DFT results

Sr$_2$Cu$_4$ZnGa$_3$ (P$\bar{4}$m2, tetragonal) by r²SCAN => per-atom electron population of the occupied Cu(3d) states 9.7, centroid of the occupied Cu 3d PDOS (E$_F$ = 0) -3.19 eV, per-atom electron population of the occupied Zn(3d) states 10, centroid of the occupied Zn 3d PDOS (E$_F$ = 0) -7.45 eV, per-atom electron population of the occupied Ga(4s) states 1.5, centroid of the occupied Ga 4s PDOS (E$_F$ = 0) -6.24 eV
Sr$_2$ZnInO$_5$ (Cmc2$_1$, orthorhombic) by r²SCAN => per-atom electron population of the occupied Zn(3d) states 9.9, centroid of the occupied Zn 3d PDOS (E$_{VBM}$ = 0) -4.65 eV, per-atom electron population of the occupied In(5s) states 0.6, centroid of the occupied In 5s PDOS (E$_{VBM}$ = 0) -4.66 eV, per-atom electron population of the occupied In(5p) states 0.7, centroid of the occupied In 5p PDOS (E$_{VBM}$ = 0) -2.76 eV
Tb$_4$Si$_2$O$_7$S$_3$ (I4$_1$/amd, tetragonal) by r²SCAN => per-atom electron population of the occupied Tb(5d) states 1.4, centroid of the occupied Tb 5d PDOS (E$_{VBM}$ = 0) -3.95 eV, per-atom electron population of the occupied Si(3p) states 0.9, centroid of the occupied Si 3p PDOS (E$_{VBM}$ = 0) -6.29 eV, per-atom electron population of the occupied O(2p) states 5.0, centroid of the occupied O 2p PDOS (E$_{VBM}$ = 0) -4.66 eV
LiYbAlCl$_6$ (P$\bar{3}$1c, trigonal) by r²SCAN => per-atom electron population of the occupied Cl(3p) states 5.5, centroid of the occupied Cl 3p PDOS (E$_{VBM}$ = 0) -5.91 eV
Na2ZnAsH (P21/m) by r²SCAN => per-atom electron population of the occupied H(1s) states 1.6, centroid of the occupied H 1s PDOS (E$_{VBM}$ = 0) -3.99 eV
BaU$_4$O$_{10}$ (I4/mmm, tetragonal) by r2SCAN+U => per-atom electron population of the occupied Ba(5p) states 5.9, centroid of the occupied Ba 5p PDOS (E$_F$ = 0) -12.06 eV, per-atom electron population of the occupied U(6d) states 1.4, centroid of the occupied U 6d PDOS (E$_F$ = 0) -5.29 eV, per-atom electron population of the occupied U(5f) states 2.6, centroid of the occupied U 5f PDOS (E$_F$ = 0) -2.14 eV
Ba2CeTiO6 (C2/m) by r²SCAN => per-atom electron population of the occupied Ba(5p) states 5.9, centroid of the occupied Ba 5p PDOS (E$_{VBM}$ = 0) -10.72 eV, per-atom electron population of the occupied Ce(5d) states 1.6, centroid of the occupied Ce 5d PDOS (E$_{VBM}$ = 0) -2.49 eV, per-atom electron population of the occupied Ce(4f) states 0.9, centroid of the occupied Ce 4f PDOS (E$_{VBM}$ = 0) -1.19 eV
ordered BaPd$_2$Sb$_{1.5}$P$_{0.5}$ (P$\bar{4}$m2, tetragonal) by r²SCAN => per-atom electron population of the occupied Ba(5p) states 6.0, centroid of the occupied Ba 5p PDOS (E$_F$ = 0) -13.34 eV, per-atom electron population of the occupied Pd(4d) states 9.4, centroid of the occupied Pd 4d PDOS (E$_F$ = 0) -3.16 eV, per-atom electron population of the occupied Sb(5s) states 1.7, centroid of the occupied Sb 5s PDOS (E$_F$ = 0) -9.51 eV
Sc$_8$Si$_3$AsTe$_4$ (R$\bar{3}$m, rhombohedral) by r²SCAN => per-atom electron population of the occupied As(4p) states 4.1, centroid of the occupied As 4p PDOS (E$_F$ = 0) -3.08 eV, per-atom electron population of the occupied Te(5s) states 1.7, centroid of the occupied Te 5s PDOS (E$_F$ = 0) -12.09 eV, per-atom electron population of the occupied Te(5p) states 4.7, centroid of the occupied Te 5p PDOS (E$_F$ = 0) -3.70 eV
PdCrGeO$_6$ (P4$_2$nm, tetragonal) by r²SCAN => per-atom electron population of the occupied Pd(4d) states 7.8, centroid of the occupied Pd 4d PDOS (E$_{VBM}$ = 0) -4.31 eV, per-atom electron population of the occupied Cr(3d) states 3.9, centroid of the occupied Cr 3d PDOS (E$_{VBM}$ = 0) -3.15 eV, per-atom electron population of the occupied Ge(4s) states 0.6, centroid of the occupied Ge 4s PDOS (E$_{VBM}$ = 0) -8.45 eV
Y$_3$VO$_5$(OH)$_3$ (P2$_1$/m, monoclinic) by r2SCAN+U => per-atom electron population of the occupied H(1s) states 0.3, centroid of the occupied H 1s PDOS (E$_{VBM}$ = 0) -7.31 eV
RbK2SnSb3 (Cm) by r2SCAN+rVV10 => per-atom electron population of the occupied Sn(5p) states 2.7, centroid of the occupied Sn 5p PDOS (E$_F$ = 0) -2.76 eV, per-atom electron population of the occupied Sb(5s) states 1.7, centroid of the occupied Sb 5s PDOS (E$_F$ = 0) -9.40 eV, per-atom electron population of the occupied Sb(5p) states 3.8, centroid of the occupied Sb 5p PDOS (E$_F$ = 0) -2.57 eV
B$_2$O$_3$ (C2/m, monoclinic) by r2SCAN+rVV10 => per-atom electron population of the occupied B(2p) states 1.1, centroid of the occupied B 2p PDOS (E$_{VBM}$ = 0) -6.24 eV, per-atom electron population of the occupied O(2p) states 4.9, centroid of the occupied O 2p PDOS (E$_{VBM}$ = 0) -4.41 eV
ScPt$_6$Sn (P4/mmm, tetragonal) by r²SCAN => per-atom electron population of the occupied Sc(3d) states 1.8, centroid of the occupied Sc 3d PDOS (E$_F$ = 0) -3.20 eV, per-atom electron population of the occupied Pt(5d) states 9.0, centroid of the occupied Pt 5d PDOS (E$_F$ = 0) -3.40 eV, per-atom electron population of the occupied Sn(5s) states 1.5, centroid of the occupied Sn 5s PDOS (E$_F$ = 0) -8.00 eV
Fr$_3$(NH$_3$)$_4$F$_3$ (I$\bar{4}$3d, cubic) by r²SCAN => per-atom electron population of the occupied N(2p) states 4.4, centroid of the occupied N 2p PDOS (E$_{VBM}$ = 0) -3.18 eV, per-atom electron population of the occupied H(1s) states 0.5, centroid of the occupied H 1s PDOS (E$_{VBM}$ = 0) -5.33 eV, per-atom electron population of the occupied F(2p) states 5.8, centroid of the occupied F 2p PDOS (E$_{VBM}$ = 0) -1.17 eV
K4NaPu3O12 (C2/m) by r2SCAN+U => per-atom electron population of the occupied O(2p) states 4.6, centroid of the occupied O 2p PDOS (E$_{VBM}$ = 0) -2.73 eV
V6GeAs (Pm-3) by r²SCAN => per-atom electron population of the occupied As(4s) states 1.5, centroid of the occupied As 4s PDOS (E$_F$ = 0) -12.49 eV, per-atom electron population of the occupied As(4p) states 3.8, centroid of the occupied As 4p PDOS (E$_F$ = 0) -4.79 eV
NdPt$_2$B (P6$_2$22, hexagonal) by r²SCAN => per-atom electron population of the occupied Nd(5d) states 2.1, centroid of the occupied Nd 5d PDOS (E$_F$ = 0) -3.28 eV, per-atom electron population of the occupied Pt(5d) states 8.9, centroid of the occupied Pt 5d PDOS (E$_F$ = 0) -3.86 eV, per-atom electron population of the occupied B(2p) states 2.5, centroid of the occupied B 2p PDOS (E$_F$ = 0) -4.45 eV
Co$_4$Zn$_5$ (I4/mmm, tetragonal) by r²SCAN => per-atom electron population of the occupied Co(3d) states 7.9, centroid of the occupied Co 3d PDOS (E$_F$ = 0) -2.47 eV, per-atom electron population of the occupied Zn(3d) states 10, centroid of the occupied Zn 3d PDOS (E$_F$ = 0) -7.84 eV
YAuS$_2$ (C2/c, monoclinic) by r2SCAN+rVV10 => per-atom electron population of the occupied Y(4d) states 1.7, per-atom electron population of the occupied Au(5d) states 9.5, centroid of the occupied Au 5d PDOS (E$_{VBM}$ = 0) -2.65 eV, per-atom electron population of the occupied S(3p) states 4.8, centroid of the occupied S 3p PDOS (E$_{VBM}$ = 0) -2.56 eV
RaSb2Cl12 (P1) by r2SCAN+rVV10 => per-atom electron population of the occupied Sb(5s) states 1.3, centroid of the occupied Sb 5s PDOS (E$_{VBM}$ = 0) -10.11 eV, per-atom electron population of the occupied Sb(5p) states 2.2, per-atom electron population of the occupied Cl(3p) states 5.4, centroid of the occupied Cl 3p PDOS (E$_{VBM}$ = 0) -1.47 eV
LiLa$_2$FeO$_6$ (R$\bar{3}$, rhombohedral) by r2SCAN+U => per-atom electron population of the occupied O(2p) states 4.8, centroid of the occupied O 2p PDOS (E$_{VBM}$ = 0) -2.00 eV
Rb$_2$CuScCl$_6$ (Fm$\bar{3}$m, cubic) by r2SCAN+rVV10 => per-atom electron population of the occupied Rb(4p) states 6.0, centroid of the occupied Rb 4p PDOS (E$_{VBM}$ = 0) -10.82 eV, per-atom electron population of the occupied Cu(3d) states 9.8, centroid of the occupied Cu 3d PDOS (E$_{VBM}$ = 0) -0.53 eV, per-atom electron population of the occupied Sc(3d) states 1.6, per-atom electron population of the occupied Cl(3p) states 5.6
Hf$_2$CuGe$_2$ (C2/m, monoclinic) by r²SCAN => per-atom electron population of the occupied Ge(4p) states 3.1, centroid of the occupied Ge 4p PDOS (E$_F$ = 0) -3.81 eV